DFT results

Calculations on a (11-3) slab of FeCuY2O6 (P2_1/c, #14) (O termination above 3 O, from the bulk band edges) with r2SCAN+U yield a conduction band minimum below the vacuum level of 5.23 eV.

With r2SCAN+rVV10, we obtain for a (110) slab of C14H16N2O8Zn (P-1, #2) (H termination above 2 H, H (out of 3 H) and C, from the bulk band edges) a conduction band minimum below the vacuum level of 3.16 eV.

With r2SCAN+rVV10, we obtain for the (210) surface of In3AlAs4 (P-43m) (ending in As over InAl, from the bulk band edges) a conduction band minimum below the vacuum level of 4.28 eV.

Calculations on a (112) slab of BiGaPt2Zr2 (I-42d, #122) (Zr termination above Zr and Pt, from the bulk band edges) with r2SCAN yield a conduction band minimum below the vacuum level of 2.43 eV.

With HSE06, we obtain for a (11-20) slab of Y2C3N6 (R-3c, #167) (CN2 (out of CN4) termination above 2 N (out of CN4) and 2 C, from the bulk band edges) a conduction band minimum below the vacuum level of 2.62 eV.

With r2SCAN+rVV10, we obtain for a (001) slab of C12H8CoN2O6 (C2/c, #15) (C termination above HN, from the bulk band edges) a conduction band minimum below the vacuum level of 4.10 eV.

With r2SCAN+U, we obtain for the (211) surface of ErCu3Fe4O12 (Im-3) (ending in ErFeO2 (out of ErCuFe2O2) over O and O, from the bulk band edges) (remark: 4f levels left out) a conduction band minimum below the vacuum level of 5.13 eV.

With r2SCAN, we obtain for the (10-11) surface of Ba3Mn2IrO9 (R-3m) (ending in half a plane of BaO over Ba, from the bulk band edges) a conduction band minimum below the vacuum level of 3.04 eV.

Calculations on the (010) surface of Ba4MnTaO8 (Cmmm) (ending in Ba2O2 over MnTaO4, from the bulk band edges) with HSE06 yield a conduction band minimum below the vacuum level of 0.37 eV.

Calculations on a (100) slab of GaCs6Sb3 (P2_1/m, #11) (Cs termination above Cs and Cs, from the bulk band edges) with r2SCAN+rVV10 yield a conduction band minimum below the vacuum level of 1.13 eV.

With HSE06, we obtain for the (10-1) surface of Bi4MgO8 (P-1) (ending in Bi over O, from the bulk band edges) a conduction band minimum below the vacuum level of 3.11 eV.

Calculations on a (001) slab of Zn3Cs4F10 (Cmce, #64) (half a layer of F termination above Zn, from the bulk band edges) with HSE06 yield a conduction band minimum below the vacuum level of 1.45 eV.

With HSE06, we obtain for a (10-11) slab of MgCaBaF6 (P-31c, #163) (F termination above F and Mg, from the bulk band edges) a conduction band minimum below the vacuum level of 0.91 eV.

With HSE06, we obtain for a (110) slab of ZnBeSi2As4 (I-4, #82) (BeSiAs2 termination above ZnSiAs2, from the bulk band edges) a conduction band minimum below the vacuum level of 3.82 eV.

With HSE06, we obtain for a (10-10) slab of Al5C3N (P6_3mc, #186) (Al3CN termination above Al4C4, from the bulk band edges) a conduction band minimum below the vacuum level of 2.86 eV.

Calculations on a (10-10) slab of NbNaS2 (P6_3/mmc, #194) (S termination above NaNb, from the bulk band edges) with HSE06 yield a conduction band minimum below the vacuum level of 3.40 eV.